Computed values

Q: What does HSE06 hybrid DFT give for O-site C (C(O)) in matlockite-type neodymium oxychloride (remark: further charges may be stable; 4f levels left out)?
A: The (+4/+2) transition level above the valence band is 2.33 eV, the (+4/+2) transition level below the conduction band is 3.74 eV, the (+2/+1) double donor level above the valence band is 2.93 eV, the (+2/+1) double donor level below the conduction band is 3.14 eV, the (+1/−1) transition level above the valence band is 3.43 eV and the (+1/−1) transition level below the conduction band is 2.64 eV.

Q: What does r2SCAN with HSE06 band edges give for O-site F (F(O)) in Ga4SiO8 [C2/m, #12] (4i site at (0.15, 0, 0.21), under the growth conditions most favorable for the defect)?
A: The E_form (EF at midgap) is -0.39 eV.